Simulation summary

Within GGA-PBEsol, WCo₂Pt (I4̄m2, tetragonal) is found to have a lowest Γ-point phonon frequency excluding acoustic modes (imaginary reported as negative) of 148.5 1/cm. The (110) face of CoNi₂Cu₂Al₅ (P4mm, tetragonal) (t_film = 4.1 Å) was studied in GGA-PBEsol, where its E_vac − EF equals 4.76 eV.